Computed values

## low-density amorphous InGaZnO4 (5.24 g/cm³), O atom (neighbours Zn at 1.88 Å (which has 4 O), Zn at 1.93 Å (4 O), In at 2.01 Å (5 O); 2.99 Å from the defect) at an O vacancy holding one H (charge +1; as H on metal; the missing O was bonded to 2 In and 2 Zn; nearest metals In at 2.2 Å, Zn at 2.3 Å, Zn at 3.2 Å, In at 3.3 Å and Ga at 3.5 Å)
LAK ΔSCF on r2SCAN geometries results
remark: not checked against measurements; a learned potential made the glass; includes a lasting rearrangement of the glass; without the cell's charged background, about 0.2 eV higher per unit of positive charge
ΔBE(O 1s) relative to the O mean in the defect-free film: -0.65 eV